First-principles data

formula, space group, case, theory, remark, isotropic ²⁹Si hyperfine coupling a [MHz], axial ²⁹Si hyperfine coupling b (A∥ = a + 2b) [MHz]
diamond cubic Si, Fd3̄m, "substitutional C impurity complexed with Cr in an interstitial position, charge 0, spin 2, about Cs symmetry, nucleus: Si with 3 Si at 2.31 to 2.36 Å and 1 Cr at 2.39 Å, 2.39 Å from the atom with the most spin", PBEsol on HSE06 geometries, the isotropic part lacks core polarization, 21.4, 2.33